DFT results

4H-carborundum in No. 186, B-for-Si substitution paired with a vacant C site, in its lowest form at each charge / DD-r²SCAN (remark: not checked against measurements) / lowest diagonal component of the elastic dipole tensor in its principal axes, for charge state +1 and a Fermi level at the valence band edge (positive if it swells the crystal) -14.1 eV / elastic dipole tensor, middle principal component, q = +1, E_F at VBM, positive if the defect expands the lattice -14.1 eV / highest elastic dipole principal value for the defect with charge +1, Fermi level at the top of the valence band (expansion positive) -0.2 eV